Simulation summary

* B2 TiRu [No. 221]: MS2 density of states within about 0.4 eV of the Fermi level 0.257 states/eV per atom
* NbPdGe [P-62m]: r2SCAN+SOC density of states within about 0.4 eV of the Fermi level 0.692 states/eV per atom
* Ca5Ge3 [No. 140], neutral Ge interstitial (Ge_i), supercell of 32 atoms: r²SCAN (remark: doubtful: the average over energy may be far from the value at the Fermi level itself, and can even change the other way) density of states within about 0.4 eV of the Fermi level 0.324 states/eV per atom
* AlB2-type NbB2, Br replacing B (Br_B), 25% Br substitution: SCAN+rVV10 density of states within about 0.4 eV of the Fermi level 0.471 states/eV per atom
* Mo5RuPtAl [No. 25]: r2SCAN+D3(BJ)-ATM density of states within about 0.4 eV of the Fermi level 0.581 states/eV per atom
* VMo [No. 221]: TM density of states within about 0.4 eV of the Fermi level 0.870 states/eV per atom
* Nb3Mo [No. 123], neutral missing Nb atom (V_Nb) (next to 8 Nb), supercell of 32 atoms: GGA-PBEsol density of states within about 0.4 eV of the Fermi level 1.043 states/eV per atom
* HfPd14Al [No. 123], neutral missing Pd atom (V_Pd) (site 5 of 5), supercell of 32 atoms: r2SCAN+SOC density of states within about 0.4 eV of the Fermi level 0.866 states/eV per atom
* 211 MAX phase Nb2AlC, Ag replacing Al (Ag_Al), 25% Ag substitution: r²SCAN density of states within about 0.4 eV of the Fermi level 0.396 states/eV per atom
* Mn3Co4Ni5 [No. 38], neutral missing Mn atom (V_Mn) (next to 6 Co and 6 Ni), supercell of 24 atoms: HSE density of states within about 0.4 eV of the Fermi level 0.312 states/eV per atom, spin polarisation near the Fermi level -29.16 %, net spin moment of the cell 40.79 μB, largest spin moment on one atom 3.792 μB
* NbSi2 [P3112], neutral Nb-on-Si antisite, 27-atom cell: r²SCAN density of states within about 0.4 eV of the Fermi level 0.332 states/eV per atom
* ScTi2Al4 [No. 139], neutral Sc interstitial (Sc_i), supercell of 28 atoms: r2SCAN+D3(BJ)-ATM density of states within about 0.4 eV of the Fermi level 0.728 states/eV per atom